When interstitial H in amorphous InGaZnO4 of low density (4.75 g/cm³) (168-atom sample no. 4) is calculated with HSE06 (relaxed in HSE06) + transition-state theory with r2SCAN prefactors (remark: a learned potential made the glass; the activation energy is too high, to judge by measurements), the log10 of the defect diffusion coefficient in cm²/s for charge state +1 at 100 °C is -19.8, the log10 of the defect diffusion coefficient in cm²/s for charge state +1 at 200 °C is -15.9, the log10 of the defect diffusion coefficient in cm²/s for charge state +1 at 300 °C is -13.4 and the log10 of the defect diffusion coefficient in cm²/s for charge state +1 at 400 °C is -11.7.